Computed values

| Compound | Space group | Method | Optical absorption threshold at 10 per micron [eV] | Reflectance (589 nm) [%] | Refractive index n (λ = 589 nm) | Extinction coefficient κ (λ = 589 nm) | Refractive index n (λ = 193 nm) | Extinction coefficient κ (λ = 193 nm) |
|---|---|---|---|---|---|---|---|---|
| monoclinic manganese platinum sulfide (MnPtS4) | C2/m, #12 | HSE06 | 1.190 | 41.89 | 3.687 | 1.847 | 1.533 | 1.130 |